Crystal; Space group; Method; Calculated VBM–CBM gap [eV]
ordered KBa0.5Sr0.5As; P21/m; r²SCAN+rVV10; 1.6